Simulation summary

tungsten arsenide (W₂As₃) in C2/m, monoclinic, substitutional lithium on the tungsten site (6-fold site), 1 of 12 replaced / HSE06 (remark: doubtful: it includes the strain energy of another functional's geometry) / ΔE_sub 0.57 eV
zirconium tungsten molybdenum sulfide (ZrWMo₂S₈) in P3m1, trigonal, neutral molybdenum vacancy (site 1 of 2), relative to the pure elements, supercell of 36 atoms / HSE06 (remark: doubtful: it includes the strain energy of another functional's geometry) / E_form 6.50 eV